DFT results

monoclinic SiGe2N4 [P21/m] | DFT (PBEsol) | average electron effective mass 0.34 m0
rhombohedral SnBaTe2 [R-3m] | revPBE | average electron effective mass 0.22 m0
akimotoite (MgSiO3) [R-3], -3% biaxial strain in the (0001) plane | DFT (PBEsol) | average electron effective mass 0.40 m0
orthorhombic SnMgO2 [Imma] | PBE+D3(BJ) | average electron effective mass 0.29 m0
monoclinic ordered Ta0.5Nb0.5SbO5 [Pm], +0.75% biaxial strain in the (100) plane | DFT (PBEsol) | average electron effective mass 0.52 m0
trigonal Ga2InN3 [P3m1], +1.2% uniaxial strain along [1-100] | DFT (PBEsol) | average electron effective mass 0.07 m0
Mg5HgSTe2Se3 [Cm], -1.2% biaxial strain in the (100) plane | DFT (PBEsol) | average electron effective mass 0.16 m0
tetragonal SnCdO2 [P4/nmm], at 3 GPa | GLLB-SC | average electron effective mass 0.60 m0
trigonal AgNaBr2 [P3m1], on the lattice of NaAgCl2 | vdW-DF2 | average electron effective mass 0.29 m0
hexagonal lithium peroxide [P63/mmc], +1% uniaxial strain along [11-20], other dimensions held | DFT (PBE) | average electron effective mass 0.92 m0
tetragonal LuLaMgO4 [I4mm], at 6 GPa | DFT (PBEsol) | average electron effective mass 0.52 m0
orthorhombic Al2GaAs3 [Imm2], at 1.5 GPa | GLLB-SC (remark: doubtful) | average electron effective mass 0.33 m0
monoclinic InScSi2O7 [C2/m] | DFT (PBEsol) | average electron effective mass 0.48 m0
SnPtS2Se2, sheet, +1% uniaxial strain in its plane, at right angles to a shortest lattice vector | DFT (PBEsol) | average electron effective mass 0.46 m0
Zn2SnSiO6 [R3] | DFT-LDA | average electron effective mass 0.26 m0
monoclinic AlLuLa2O6 [C2/m] | DFT (r2SCAN) | average electron effective mass 1.06 m0
tetragonal WTeO6 [P4mm] | DFT (PBE) | average electron effective mass 0.25 m0
tetragonal TiSnPb2O6 [P4mm] | DFT (r2SCAN) | average electron effective mass 0.55 m0
monoclinic ordered Cd0.75Zn0.25Te [Pm] | DFT (PBEsol) | average electron effective mass 0.06 m0
monoclinic ordered Zr0.5Ti0.5O2 [Cm], +1% biaxial strain in the (001) plane | DFT-LDA | average electron effective mass 1.28 m0
CaCl2, sheet, -1.5% uniaxial strain in its plane, at right angles to a shortest lattice vector | DFT-LDA (remark: doubtful) | average electron effective mass 0.90 m0
orthorhombic Ti2N2O [Cmc21], -2% biaxial strain in the (100) plane | DFT (r2SCAN) | average electron effective mass 0.99 m0
rhombohedral GaSc3O6 [R3] | DFT-LDA | average electron effective mass 1.70 m0
rhombohedral HfCdBr6 [R3] | PBE+D3(BJ) | average electron effective mass 0.97 m0